Computed values

## cluster of 6 Nb atoms on adsorbate-free Si(100) in the p(2×2) buckled-dimer reconstruction, minimum-energy configuration found, non-reacted with the surface
r²SCAN+rVV10 results
remark: this method missed its lab check; an atom lies within the surface; rests on an intact structure that is metastable against reacting with the surface; the program warned about an electronic state; the flat form isn't level
formation energy per atom with respect to bulk metal: 0.61 eV
per-atom atomisation energy of the adsorbed cluster into gas-phase atoms, leaving the clean slab: 6.15 eV
E_frag (4 + 2 atoms, fragments adsorbed): 0.59 eV
E_frag (3 + 3 atoms, fragments adsorbed): 1.26 eV